DFT results

Heusler MnCo2Si (1 1 0), slab thickness = 5.9 Å | r2SCAN+rVV10 | net moment 1.4 μB/atom
MoPt, slab model of the (100) surface, ~9 Å thick ({0001} of the parent hexagonal lattice), outermost Mo replaced by Ni | PBEsol | net moment 0.0 μB/atom
BaSrSbVO6 (space group Pm) | PBEsol | net moment 0.1 μB/atom
Pr (space group No. 194) | PBEsol | net moment 2.0 μB/atom
CoIr2 (0 0 1) (space group No. 15), slab thickness = 4.3 Å | r2SCAN (remark: doubtful) | net moment 0.9 μB/atom
GeCr2SiSe6 (space group No. 146), 2D form, 1 layer thick | rVV10 | net moment 0.6 μB/atom
CrSbS3 (space group No. 156) | rev-vdW-DF2 | net moment 0.6 μB/atom
D03-ordered Fe3Co | r2SCAN+rVV10 | net moment 2.4 μB/atom; vs measured: Fe3Co (phase not stated): saturation moment per atom = 2.5 μB (approximate peak value of Fe-Co alloys near this composition)